Computed values

Task: estimate the r2SCAN result for Mg1 Os2 Ta1 (Fm-3m, no. 225).
Answer: negative of the reaction energy for N2 uptake 4.33 eV per molecule and relative mass taken up as N2 in the first step 2.4 %